Computed values

Q: What does r2SCAN give for a (010)-oriented In7Ga16ReN24 surface (Pm)?
A: The surface energy is 1.34 J/m².

Task: estimate the r²SCAN+rVV10 result for the (0001) surface of Sn2AsTe (R-3m).
Answer: surface energy 0.29 J/m²

Q: What does PBEsol give for a (11-1)-oriented Nd5NSe4 surface (C2/m)?
A: The surface energy is 0.79 J/m².

Task: estimate the r²SCAN+D4 result for a (10-1)-oriented As3Se4 surface (C2/m).
Answer: surface energy 0.28 J/m²

Task: estimate the r²SCAN+rVV10 result for the (10-1) surface of SrNb2Se4 (P21/m) (remark: perhaps lowered by a distortion).
Answer: surface energy 0.72 J/m²

Task: estimate the r²SCAN+rVV10 result for the (0001) surface of Bi3InTe6 (R3m).
Answer: surface energy 0.16 J/m²

Task: estimate the r2SCAN result for a (10-16)-oriented Sc3Hf2B4N3 surface (P6_3mc).
Answer: surface energy 2.69 J/m²

Q: What does r2SCAN give for a (111)-oriented W3Ru3C surface (Fd-3m)?
A: The surface energy is 2.47 J/m².

Task: estimate the r2SCAN result for a (0001)-oriented CuScHf2N4 surface (P-3m1).
Answer: surface energy 1.41 J/m²

Q: What does r2SCAN give for a (111)-oriented Heusler Co2VSi surface?
A: The surface energy is 2.73 J/m².

Q: What does PBEsol give for a (311)-oriented HfRe surface (Fd-3m)?
A: The surface energy is 2.53 J/m².

Task: estimate the r2SCAN result for a (104)-oriented TiV4MnRu2 surface (P4/mmm).
Answer: surface energy 2.72 J/m²

Q: What does r²SCAN+rVV10 give for a (01-1)-oriented (N2O)(SO2F2)2 surface (P1)?
A: The surface energy is 0.10 J/m².

Task: estimate the r2SCAN result for a (10-10)-oriented ZnSc2Ga2O7 surface (P6_3mc) (remark: may be polar).
Answer: surface energy 1.59 J/m²

Q: What does r2SCAN give for a (110)-oriented CaAg3Zn2V2O12 surface (Pn-3)?
A: The surface energy is 0.82 J/m².

Task: estimate the r2SCAN result for the (210) surface of TlAgS (Pnma).
Answer: surface energy 0.29 J/m²

Task: estimate the r2SCAN result for a (20-21)-oriented AlVN2 surface (P6_3/mmc) (remark: may be polar).
Answer: surface energy 2.66 J/m²

Task: estimate the PBEsol result for the (103) surface of LiNi2Si2 (I4/mmm) (no spin).
Answer: surface energy 1.39 J/m²

Q: What does r2SCAN give for the (0001) surface of BaCa2N2 (P-3m1)?
A: The surface energy is 0.60 J/m².

Task: estimate the r²SCAN+rVV10 result for a (110)-oriented ordered Mg0.75Hg0.25Te surface (P-43m).
Answer: surface energy 0.41 J/m²

Q: What does r²SCAN+rVV10 give for the (100) surface of UTa3 (Fm-3m)?
A: The surface energy is 2.58 J/m².

Q: What does r2SCAN give for a (10-1)-oriented La5Al3Ti3O18 surface (C2/m) (remark: may be polar)?
A: The surface energy is 1.51 J/m².

Q: What does PBEsol give for the (100) surface of Rh3In5SiTe (Fmm2)?
A: The surface energy is 1.03 J/m².

Task: estimate the r2SCAN result for a (110)-oriented nickel germanide surface (P2_13) (NM calculation).
Answer: surface energy 0.57 J/m²

Task: estimate the r²SCAN+rVV10 result for the (201) surface of SnP2N4 (Cmm2) (remark: may be polar).
Answer: surface energy 1.63 J/m²

Task: estimate the r2SCAN result for a (101)-oriented Cd27Be6Ga2S35 surface (P1).
Answer: surface energy 0.60 J/m²

Task: estimate the r2SCAN result for a (10-12)-oriented YZrB4 surface (P6/mmm).
Answer: surface energy 2.37 J/m²

Task: estimate the r²SCAN+rVV10 result for a (123)-oriented Cs2HgCd2Te4 surface (Ibam).
Answer: surface energy 0.29 J/m²

Q: What does r2SCAN give for a (11-1)-oriented Ca8Mn15SiBP15 surface (P1) (remark: may be polar)?
A: The surface energy is 1.05 J/m².

Task: estimate the r²SCAN+rVV10 result for a (111)-oriented cobalt sulfarsenide surface (P2_13) (NM calculation) (remark: may be polar).
Answer: surface energy 1.89 J/m²

Task: estimate the PBEsol result for a (10-10)-oriented hexagonal pentatitanium trisilicide surface.
Answer: surface energy 2.52 J/m²

Q: What does r²SCAN+rVV10 give for a (100)-oriented Ti3SnO surface (Pm-3m)?
A: The surface energy is 1.55 J/m².